Computed values

formula	space group	method	shear modulus (Hill average) [GPa]	Young's modulus (Hill average) [GPa]	Poisson's ratio (Hill average)	longitudinal speed of sound in a polycrystal [km/s]	transverse speed of sound in a polycrystal [km/s]
ZnInAlO4	No. 74	PBEsol	78.36	203.2	0.297	6.833	3.672